{"compound": "LaYPd₄Ga₂", "space_group": "Pmc2₁", "method": "DFT (r2SCAN)", "states at the Fermi level per eV per atom of its element (La 5d)": 0.56, "states at the Fermi level per eV per atom of its element (La 4f)": 0.069, "states at the Fermi level per eV per atom of its element (Y 4d)": 0.47, "states at the Fermi level per eV per atom of its element (Pd 4d)": 0.15, "states at the Fermi level per eV per atom of its element (Ga 4s)": 0.046, "states at the Fermi level per eV per atom of its element (Ga 4p)": 0.51}
{"compound": "LiPbVCl6", "space_group": "P312", "method": "r2SCAN+U", "nearest neighbours (V–Cl) [Å]": 2.40, "nearest neighbours (Li–Cl) [Å]": 2.54, "nearest neighbours (Pb–Cl) [Å]": 2.90}